compound	symmetry	system	theory	remark	calculated bandgap energy [eV]
Ca2AgO6I	R3	+4.5% [1-100] uniaxial strain	r²SCAN	doubtful: this method may have relaxed the cell to another structure than the given one	1.63